[r²SCAN] m-ZrO2, substitutional S impurity at the O site (S_O), 4e site, 3 Zr + 1 O neighbors, mean distance 2.21 Å: distance from the S atom to its nearest neighbour, Zr (charge -2) = 2.38 Å, displacement of the S atom from the lattice site (charge -2) = 1.13 Å